DFT results

Calculations on interstitial Cl in ZrSi2 in Cmcm (another low site, Cl takes a site of Si and pushes that atom out, Cl next to 2 Zr and 7 Si, host Si displaced off the lattice sites, 0.58 Å from the nearest ideal Si site) with r2SCAN+rVV10 on rescaled r2SCAN geometries (remark: not checked against measurements) yield a relative energy E_rel with respect to the site most favoured by r2SCAN (Cl with 2 Zr and 7 Si neighbours, host Si pushed off its lattice site, no zero-point correction) of 0.03 eV.